Calculated properties

Task: estimate the r2SCAN result for anti-CdI2-type tantalum hemicarbide.
Answer: density ρ 14.99 g cm⁻³, energy relative to the most stable decomposition products -126 meV/atom, E_coh per atom 8.54 eV/atom and DOS at EF 0.21 per eV per atom
In the lab, it shows a density of 15 g/cm³. In the lab, Ta2C (hexagonal) shows a cohesive energy of 8.58 eV per atom (atomization energy from thermochemical data at 298 K).

Q: What does r2SCAN+rVV10 give for BaCd2P2 in I4/mmm?
A: The density ρ is 5.75 g cm⁻³, the energy relative to the most stable decomposition products is 75 meV/atom and the E_coh per atom is 3.08 eV/atom.

Task: estimate the r2SCAN result for antiperovskite Sr3PbN.
Answer: density ρ 5.54 g cm⁻³, E_coh per atom 3.36 eV/atom and DOS at EF 0.84 per eV per atom

Q: What does r2SCAN give for hexagonal LaNiP in #194?
A: The density ρ is 6.60 g cm⁻³, the energy relative to the most stable decomposition products is 11 meV/atom, the E_coh per atom is 5.26 eV/atom and the DOS at EF is 0.50 per eV per atom.

Q: What does r2SCAN+rVV10 give for orthorhombic Ag2SrSiS4 in #23?
A: The density ρ is 4.42 g cm⁻³, the energy relative to the most stable decomposition products is -15 meV/atom and the E_coh per atom is 4.20 eV/atom.
As measured, Ag2SrSiS4 (tetragonal, I-42m) has a density of 4.379 g/cm³ (X-ray density).

Task: estimate the HSE06 result for rhombohedral Sr3Tm2S6 in #167.
Answer: density ρ 4.83 g cm⁻³ and energy relative to the most stable decomposition products 65 meV/atom

Task: estimate the r2SCAN result for orthorhombic ZrFeH3 in #63.
Answer: density ρ 6.20 g cm⁻³, energy relative to the most stable decomposition products 24 meV/atom, E_coh per atom 3.83 eV/atom and DOS at EF 0.25 per eV per atom

Q: What does r2SCAN give for orthorhombic TiCoB in #62?
A: The density ρ is 6.37 g cm⁻³, the energy relative to the most stable decomposition products is 77 meV/atom, the E_coh per atom is 5.82 eV/atom and the DOS at EF is 0.54 per eV per atom.

Q: What does r2SCAN+rVV10 give for monoclinic KAgPdBr6 in #4?
A: The density ρ is 4.86 g cm⁻³, the energy relative to the most stable decomposition products is 31 meV/atom and the E_coh per atom is 2.65 eV/atom.

Q: What does r2SCAN give for tetragonal SrPd2Sn2 in #129?
A: The density ρ is 7.68 g cm⁻³, the E_coh per atom is 4.05 eV/atom and the DOS at EF is 0.464 per eV per atom.

Task: estimate the r2SCAN+U result for La2CoRuO6 in R-3.
Answer: density ρ 7.16 g cm⁻³ and energy relative to the most stable decomposition products 11 meV/atom

Task: estimate the r2SCAN+D4 result for rhombohedral H3SI in #160.
Answer: density ρ 3.01 g cm⁻³